{"formula": "Ta2CN (11-20) surface", "sg": "P-6m2, hexagonal", "case": "8.9 Å film", "xc": "DFT-PBEsol", "calculated energy band gap [eV]": 0.00}
{"formula": "FeSn", "case": "film with its surfaces parallel to the (10-11) planes, about 8 Å thick", "xc": "DFT-PBEsol", "vacuum work function [eV]": 4.52}
{"formula": "LiH3N3C3O3Cl", "sg": "R3m, rhombohedral", "case": "neutral hydrogen vacancy, 28-atom cell", "xc": "DFT (LDA)", "total spin moment per cell [μB]": 1, "maximum atom-resolved spin moment [μB]": 0.247}
{"formula": "Pd13Al9", "sg": "P-3m1", "case": "Pt substituting for Pd (site 1 of 4), 1 in 26", "xc": "PET-OMat-S (machine-learned potential)", "substitution energy E_sub [eV]": -0.16}
{"formula": "InAl2As2Sb", "sg": "Pm, monoclinic", "case": "gallium atom occupying an indium lattice site (next to 3 As and 1 Sb), 1 in 4", "xc": "DFT (LDA)", "remark": "doubtful: it includes the strain energy of another functional's geometry", "substitution energy E_sub [eV]": -0.22}
{"formula": "TiTa2Ge6", "sg": "C222", "xc": "DFT-PBEsol", "remark": "without LO-TO splitting", "highest Γ-point phonon frequency [cm^-1]": 291}
{"formula": "ordered Sr0.5Ca1.5Cd2P3", "sg": "Cm, monoclinic", "xc": "DFT-PBEsol", "volume per atom [Å³/atom]": 22.1}
{"formula": "TiNiSi-type MnNiGe (010) surface", "case": "7.3 Å film", "xc": "DFT (r2SCAN)", "remark": "doubtful", "average DOS within approximately ±0.2 eV of the Fermi level [states/eV per atom]": 0.541}
{"formula": "RuAgO3", "sg": "Pmmm, orthorhombic", "case": "neutral interstitial hydrogen atom, 30-atom cell", "xc": "DFT (r2SCAN)", "largest host-atom relaxation distance [Å]": 0.310}
{"formula": "Sc2SbSe", "sg": "P-6m2, hexagonal", "xc": "DFT-PBEsol", "bulk modulus B [GPa]": 77}
{"formula": "Fe3Al (100) surface", "sg": "I4/mmm, tetragonal", "case": "10.0 Å film", "xc": "DFT-PBEsol", "average nearest-neighbor distance ⟨dNN⟩ [Å]": 2.406, "distance between the top and bottom atomic planes of the slab [Å]": 8.306, "shortest interatomic distance d_min [Å]": 2.343}
{"formula": "CoAg", "sg": "P-3m1, trigonal", "xc": "PBEsol+DMFT", "max. long-lived d moment (PM state) [μB]": 1.529, "largest instantaneous d-shell moment m_inst [μB]": 1.841}
{"formula": "MgPt2In", "sg": "P4/mmm, tetragonal", "case": "lead atom occupying an indium lattice site, 1 in 8", "xc": "PET-OMat-S (machine-learned potential)", "substitution energy E_sub [eV]": 1.28}
{"formula": "Mg3HfNi4", "sg": "P4/mmm, tetragonal", "xc": "hybrid DFT (HSE06)", "average DOS within approximately ±0.4 eV of the Fermi level [states/eV per atom]": 0.452}
{"formula": "GeS2", "sg": "Fdd2, orthorhombic", "case": "iridium atom occupying a germanium lattice site (site 1 of 2), 8.33% Ir", "experiment": "undoped GeS2 (phase not stated): band gap = 3.4 eV", "xc": "hybrid DFT (HSE06)", "calculated widest gap in the density of states around EF [eV]": 1.494, "calculated HOMO-LUMO energy gap ΔEHL [eV]": 1.494, "total spin moment per cell [μB]": 1, "maximum atom-resolved spin moment [μB]": 0.418}
{"formula": "Ca2RhNi3Sb4", "sg": "P-4m2", "case": "neutral Sb-on-Ca antisite, 30-atom cell, from the pure elements", "xc": "DFT (r2SCAN)", "E_f [eV]": 2.55}